First-principles data

AlOs in Pm-3m, interstitial argon diffusion, highest-energy transition state of 3D migration, Ar with 3 Os and 2 Al neighbors, host Os off-site; r²SCAN; Bader charge of Ar -0.50 e; Bader volume of Ar 12.7 Å³
one argon atom introduced into the amorphous W₂N structure, in one cell, at the most stable site, with nearby atoms N 2.64, N 2.66, N 2.69, W 2.75, W 2.83, N 2.85, N 2.88, N 2.89, W 2.90, W 3.01, W 3.30, W 3.32, W 3.43, W 3.50 Å away; r²SCAN (remark: a most stable site has a host atom moved to another place, and a lower one may have been missed; a learned potential made the glass); Bader charge of Ar -0.09 e; rough partial volume of Ar 15.7 Å³; largest displacement of a host atom (one of N) 1.98 Å